| crystal | symmetry | functional | remark | ΔH<sub>mix</sub> relative to CaAg<sub>4</sub>Bi (F-43m) and CaAg<sub>4</sub>Sb (F-43m) [meV/atom] |
|---|---|---|---|---|
| Bi<sub>3</sub>Ag<sub>16</sub>Ca<sub>4</sub>Sb | #215 | r²SCAN+SOC | doubtful: it includes the strain energy of another functional's geometry | -1.234 |